Sr2MgAg3Bi4 (space group C222) was studied in PBEsol, where its DOS near E<sub>F</sub> (about ±0.4 eV) equals 0.187 states/eV per atom.
Within PBEsol, a Si<sub>Sb</sub> center in Ca<sub>3</sub>SbBr<sub>3</sub> (space group Pm-3m) (1 of 4 replaced) is found to have a ΔE<sub>sub</sub> of 2.3 eV.
Within PBEsol+SOC, a (001)-oriented surface of Ni-Au compound NiAu<sub>8</sub> (space group I4/mmm) (d<sub>slab</sub> = 4.0 Å) is found to have a maximum site-projected spin moment of 0.448 μB and a largest magnitude of the atomic orbital moment μ<sub>L</sub> of 0.083 μB.
the La-Co-Bi compound La<sub>3</sub>CoBi (space group R-3m) was studied in HSE06, where its DOS near E<sub>F</sub> (about ±0.4 eV) equals 0.729 states/eV per atom.
Within HSE06, a (100)-oriented surface of Pt-Pd-Bi compound Pt<sub>4</sub>Pd<sub>4</sub>Bi (space group I4/mmm) (d<sub>slab</sub> = 12.7 Å) (remark: doubtful: it includes the strain energy of another functional's geometry) is found to have a surface energy of 1.6 J m-2.
Cu2ZnGeTe4 (space group I-4) was studied in LDA, where its computed largest energy gap near the Fermi level equals 0.274 eV and its computed energy gap between occupied and unoccupied states equals 0.000 eV.
A Vac<sub>Ti</sub><sup>×</sup> center in anatase titanium dioxide (space group I4<sub>1</sub>/amd) (cell size N<sub>atoms</sub> = 30) was studied in WC, where its computed largest energy gap near the Fermi level equals 1.831 eV and its computed energy gap between occupied and unoccupied states equals 0.000 eV. As measured, undoped TiO2 (anatase, I41/amd) has a band gap of 3.21 eV (indirect).
Within HSE06, a Ba<sub>Rb</sub> center (site 2 of 2) in Rb<sub>2</sub>PdF<sub>2</sub>Cl<sub>2</sub> (space group Pmm2) (1 of 8 replaced) (remark: doubtful: a hybrid seldom loses a moment, so this one has probably kept a false state from its start) is found to have a computed largest energy gap near the Fermi level of 2.808 eV, a computed energy gap between occupied and unoccupied states of 0.000 eV, a total magnetic moment per cell of 0.000 μB and a maximum site-projected spin moment of 0.000 μB.
A Li<sub>Ni</sub> center in NiWO<sub>4</sub> (nickel tungstate) (space group P2/c) (1 of 4 replaced) was studied in HSE06 (remark: not the ground state), where its ΔE<sub>sub</sub> equals 1.2 eV.
Within HSE06, a (100)-oriented surface of rhodium indium phosphide Rh<sub>2</sub>InP (space group Pmmn) (d<sub>slab</sub> = 3.5 Å) (remark: doubtful: it includes the strain energy of another functional's geometry) is found to have a surface energy of 1.2 J m-2.
MgBeSnPbAs<sub>4</sub> (space group I-4) was studied in PBE0, where its computed VBM–CBM gap equals 1.5 eV.
Within mBEEF, a (100)-oriented surface of Rh-Pt compound Rh<sub>2</sub>Pt (space group I4/mmm) (d<sub>slab</sub> = 5.4 Å) (remark: doubtful) is found to have a DOS near E<sub>F</sub> (about ±0.2 eV) of 1.853 states/eV per atom.
Within PBEsol, a (110)-oriented surface of GdNbO<sub>4</sub> (gadolinium niobate) (space group C2/c) (d<sub>slab</sub> = 14.4 Å) is found to have a surface energy of 1.1 J m-2.
Cd substituting for Ag in AgP3O8 (space group C2/m) (1 in 4) was studied in PBEsol, where its ΔE<sub>sub</sub> equals 0.3 eV.
Within SevenNet-l3i5 (machine-learned potential), the lanthanum oxide La<sub>4</sub>O (space group Pm-3m) is found to have a heat of formation of -1.1 eV/atom.
A Vac<sub>Mg</sub><sup>×</sup> center (next to 2 La, 10 Mg and 2 Sc) in Mg-La-Sc compound Mg<sub>6</sub>LaSc (space group P4/mmm) (cell size N<sub>atoms</sub> = 32) was studied in r2SCAN, where its DOS near E<sub>F</sub> (about ±0.4 eV) equals 0.582 states/eV per atom.
Within r2SCAN+SOC, a Vac<sub>Ti</sub><sup>×</sup> center in strontium titanium tantalum oxide Sr<sub>2</sub>TiTaO<sub>6</sub> (space group Fm-3m) (40 atoms per supercell, pure elements as reference) is found to have a defect formation enthalpy ΔH<sub>f</sub> of 5.0 eV.
Within r2SCAN, a neutral Ir-on-Fe antisite (site 2 of 3) in VFe6Ir (space group P4/mmm) (32-atom cell) (remark: doubtful) is found to have a mean outward NN displacement Δr around the defect of 0.044 Å and a maximum atomic displacement in the host lattice of 0.044 Å.
A film with its surfaces parallel to the (100) planes of Sr-Mg-Ag compound SrMgAg<sub>5</sub> (thickness ≈ 7 Å, Cu substituted for the outermost Ag) was studied in BLYP (remark: doubtful), where its DOS near E<sub>F</sub> (about ±0.2 eV) equals 0.435 states/eV per atom.
the Y-Fe-Al-Ga compound Y<sub>2</sub>FeAl<sub>4</sub>Ga<sub>2</sub> (space group I4/mmm) was studied in PBEsol, where its DOS near E<sub>F</sub> (about ±0.4 eV) equals 0.493 states/eV per atom, its near-E<sub>F</sub> spin polarization equals -30.55 %, its maximum site-projected spin moment equals 1.124 μB, its MCA energy (positive for easy-axis anisotropy) equals 0.005 meV atom⁻¹, its magnetocrystalline anisotropy energy density (positive for an easy axis) equals 0.043 MJ/m³ and its orbital moment of the most magnetic element equals 0.054 μB.
A Vac<sub>Nb</sub><sup>×</sup> center in Nb-Rh compound NbRh<sub>7</sub> (space group Fm-3m) (cell size N<sub>atoms</sub> = 32) was studied in r2SCAN, where its DOS near E<sub>F</sub> (about ±0.4 eV) equals 1.012 states/eV per atom.
Ti3RhPt2 (space group P4/mmm) was studied in r2SCAN, where its DOS near E<sub>F</sub> (about ±0.4 eV) equals 1.002 states/eV per atom, its shear modulus (VRH average) equals 69.41 GPa, its E<sub>VRH</sub> equals 187.5 GPa, its elastic stiffness constant C<sub>11</sub> equals 302.1 GPa, its elastic stiffness constant C<sub>12</sub> equals 146.1 GPa and its elastic stiffness constant C<sub>13</sub> equals 163.2 GPa.
Within PBEsol, a (100)-oriented surface of gold germanide Au<sub>3</sub>Ge<sub>2</sub> (space group P-1) (d<sub>slab</sub> = 14.7 Å) is found to have a DOS near E<sub>F</sub> (about ±0.2 eV) of 0.377 states/eV per atom.
Within r2SCAN, a (001)-oriented surface of Ni-Cu compound Ni<sub>2</sub>Cu (space group I4<sub>1</sub>/amd) (d<sub>slab</sub> = 5.2 Å) is found to have a surface energy of 2.2 J m-2.